According to rVV10, trigonal Mn<sub>2</sub>CoO<sub>6</sub> [P-31m, No. 162] (remark: doubtful) has an enthalpy of formation of -1.54 eV atom⁻¹.
At the MACE-MPA-0 (machine-learned potential) level, La2Pd5PtGa [Cm] shows a S-wave velocity of the polycrystalline material of 1.817 km s⁻¹ and a Debye temperature from elastic constants of 226.0 K.
According to r2SCAN+SOC, Ga<sub>Pt</sub><sup>0</sup> (next to 3 Ca, 2 Ga and 4 Sn) in monoclinic Ca<sub>2</sub>Pt<sub>2</sub>GaSn<sub>3</sub> [Cm, No. 8] (32-atom supercell) has a N(E) within ~0.4 eV of E<sub>F</sub> of 0.297 states/eV per atom.
At the DFT-PBEsol level, H<sub>O</sub> in spinel magnesium orthogermanate (1 out of 32) shows a M<sub>tot</sub> per cell of 1 μ_B and a largest local magnetic moment (spin contribution) of 0.155 μ_B.
According to DFT-r2SCAN, the orthorhombic Sc<sub>2</sub>MnRh<sub>3</sub>(010) surface [Cmmm, No. 65] (13.1 Å slab) (remark: doubtful: it includes the strain energy of another functional's geometry) has a surface energy σ of 1.88 J/m2.
According to r2SCAN+SOC, the orthorhombic Ca<sub>6</sub>Zn<sub>5</sub>Ga(010) surface [Cmmm, No. 65] (15.3 Å slab) (remark: doubtful: it includes the strain energy of another functional's geometry) has a surface energy σ of 0.73 J/m2.
According to DFT-HSE06, the tetragonal Ga<sub>2</sub>SnTe(110) surface [I-42d, No. 122] (8.7 Å slab) has an electron affinity χ of 3.77 eV.
At the DFT-r2SCAN level, monoclinic Zr<sub>5</sub>C<sub>4</sub>O [C2/m, No. 12] shows a N(E) within ~0.4 eV of E<sub>F</sub> of 0.285 states/eV per atom.
At the sX-LDA level, the rhombohedral InAl<sub>4</sub>P<sub>3</sub>Sb<sub>2</sub>(11-20) surface [R3m, No. 160] (8.2 Å slab) shows an IP of 5.51 eV.
According to DFT-PBEsol, the trigonal Al<sub>4</sub>N<sub>2</sub>PAs(11-20) surface [P3m1, No. 156] (7.0 Å slab) has an electron affinity χ of 3.72 eV.
At the DFT-PBEsol level, B<sub>i</sub><sup>0</sup> in trigonal InB<sub>3</sub>N<sub>4</sub> [P3m1, No. 156] (32-atom supercell) shows a N(E) within ~0.4 eV of E<sub>F</sub> of 0.207 states/eV per atom.
According to DFT-HSE06, the tetragonal MoCo<sub>3</sub>Al<sub>2</sub>(101) surface [P4/mmm, No. 123] (13.1 Å slab) (remark: doubtful) has a workfunction of 4.02 eV.
At the DFT (LDA) level, a neutral Ge-on-Sn antisite in SnGe10Si [P3m1] (48-atom cell, from the pure elements) (remark: doubtful: it includes the strain energy of another functional's geometry) shows a formation energy E<sub>f</sub> of -0.13 eV.
According to MACE-MPA-0 (machine-learned potential), Va<sub>W</sub><sup>0</sup> (site 4 of 4) in trigonal TaW<sub>4</sub>MoN<sub>6</sub> [P3m1, No. 156] (48-atom supercell, referenced to the pure elements) has a formation energy E<sub>f</sub> of 0.53 eV.
According to mBEEF, Pb<sub>In</sub> in orthorhombic InGaB<sub>2</sub>P<sub>4</sub> [Amm2, No. 38] (1 out of 4) has a calculated gap between the highest occupied and lowest unoccupied levels of 0.000 eV.
At the TASK level, a two-dimensional (2D) nanosheet of rhombohedral SnZrO<sub>3</sub> [R-3, No. 148] (2L) shows an IP of 5.37 eV.